Compound  Symmetry  Case  Method  Remark  Result
lithium gallium molybdenum oxide LiGaMo2O8  P-1, #2  p-type transport  r²SCAN + SOC  The holes are so heavy that they may hop rather than move in bands, which the calculation assumes  S at carrier concentration 1e+18 cm⁻³ and T = 300 K 763 uV/K; S at carrier concentration 1e+19 cm⁻³ and T = 300 K 565 uV/K; S at carrier concentration 1e+20 cm⁻³ and T = 300 K 366 uV/K; S at carrier concentration 1e+21 cm⁻³ and T = 300 K 166 uV/K
MgHgZn2S4  I-42m  electrons  HSE06 + SOC  -  S at carrier concentration 1e+18 cm⁻³ and T = 300 K -297 uV/K; S at carrier concentration 1e+19 cm⁻³ and T = 300 K -123 uV/K; S at carrier concentration 1e+20 cm⁻³ and T = 300 K -33 uV/K
HfP2O7  Pa-3, #205  p-type transport  HSE06 + SOC  The holes are so heavy that they may hop rather than move in bands, which the calculation assumes  S at carrier concentration 1e+18 cm⁻³ and T = 300 K 780 uV/K; S at carrier concentration 1e+19 cm⁻³ and T = 300 K 582 uV/K; S at carrier concentration 1e+20 cm⁻³ and T = 300 K 383 uV/K; S at carrier concentration 1e+21 cm⁻³ and T = 300 K 181 uV/K
barium yttrium iridium oxide Ba3YIrO6  R-3c, #167  p-type transport  HSE06 + SOC  The holes are so heavy that they may hop rather than move in bands, which the calculation assumes  S at carrier concentration 1e+18 cm⁻³ and T = 300 K 758 uV/K; S at carrier concentration 1e+19 cm⁻³ and T = 300 K 559 uV/K; S at carrier concentration 1e+20 cm⁻³ and T = 300 K 360 uV/K; S at carrier concentration 1e+21 cm⁻³ and T = 300 K 156 uV/K
Bi2OSe2  Cmc21, #36  p-type transport  r²SCAN + SOC  The undoped crystal's own electrons and holes change the coefficient by 10 μV/K or more up to 10¹⁸ per cm³ at 600 K and up to 10¹⁹ at 900 K, and the second set's often at heavier doping and lower temperature too. Those values, of which some even have their sign reversed, hang on the gap, and on giving electrons and holes the same relaxation time. r2SCAN usually makes a gap too narrow. HSE06 gives these bands a gap of 0.79 eV  S at carrier concentration 1e+18 cm⁻³ and T = 300 K 477 uV/K; S at carrier concentration 1e+19 cm⁻³ and T = 300 K 285 uV/K; S at carrier concentration 1e+20 cm⁻³ and T = 300 K 124 uV/K; S at carrier concentration 1e+21 cm⁻³ and T = 300 K 49 uV/K
Ba3Te4O11  P-1, #2  p-type transport  r²SCAN + SOC  The holes are so heavy that they may hop rather than move in bands, which the calculation assumes  S at carrier concentration 1e+18 cm⁻³ and T = 300 K 714 uV/K; S at carrier concentration 1e+19 cm⁻³ and T = 300 K 515 uV/K; S at carrier concentration 1e+20 cm⁻³ and T = 300 K 316 uV/K; S at carrier concentration 1e+21 cm⁻³ and T = 300 K 116 uV/K
Sr2Ca(AsO4)2  R-3m, #166  mobile electrons  r²SCAN + SOC  -  S at carrier concentration 1e+18 cm⁻³ and T = 300 K -385 uV/K; S at carrier concentration 1e+19 cm⁻³ and T = 300 K -196 uV/K; S at carrier concentration 1e+20 cm⁻³ and T = 300 K -60 uV/K
orthorhombic BaNb2O6  C2221, #20  p-type transport  HSE06 + SOC  The holes are so heavy that they may hop rather than move in bands, which the calculation assumes  S at carrier concentration 1e+18 cm⁻³ and T = 300 K 711 uV/K; S at carrier concentration 1e+19 cm⁻³ and T = 300 K 513 uV/K; S at carrier concentration 1e+20 cm⁻³ and T = 300 K 316 uV/K; S at carrier concentration 1e+21 cm⁻³ and T = 300 K 131 uV/K